Simulation summary

Mg9Si5 (space group P63/m) / r²SCAN+D3(BJ) / E_form: -0.1 eV per atom
Sn2Zn2Ca (space group No. 139) / r2SCAN / E_form: -0.3 eV per atom
Te2As2S (space group P-1), sheet, 1 layer / r²SCAN+D3(BJ) / E_form: 0.0 eV per atom
InGa5BAs7 (space group R3m) / HSE06 / E_form: -0.3 eV per atom
Zn2OSe (space group No. 122) / r2SCAN / E_form: -1.2 eV per atom
PdPtFe4 (space group No. 216) / PBEsol / E_form: 0.0 eV per atom
Ag2BaBSe4 (space group No. 121) / LDA (remark: doubtful: it includes the strain energy of another functional's geometry) / E_form: -0.7 eV per atom
FeCs2F6 (space group No. 164) / PBEsol / E_form: -2.4 eV per atom
CaGe2As2 (space group R-3m) / PET-MAD-S 1.6 (machine-learned potential) (remark: doubtful: it includes the strain energy of another functional's geometry) / E_form: -0.5 eV per atom
Ta2Pd (space group P4/nmm) / r²SCAN+D3(BJ)-ATM / E_form: -0.3 eV per atom
Y3PSb2 (space group No. 139) / PET-OMAD-S (machine-learned potential) / E_form: -1.3 eV per atom
PdYAs (space group No. 62) / HSE06 (remark: doubtful: it includes the strain energy of another functional's geometry) / E_form: -1.5 eV per atom